Q: What does r²SCAN give for Mg6La4CuAg (Fmm2)?
A: The cell length a is 6.870 Å, the unit-cell parameter b is 10.36 Å, the unit-cell parameter c is 17.95 Å, the mass density is 4.537 g/cm³ and the average nearest-neighbor distance is 3.068 Å.

Task: estimate the PET-OMat-S+D3(BJ) (machine-learned potential) result for monoclinic AgGaP2S6 (C2, No. 5).
Answer: bulk modulus 31 GPa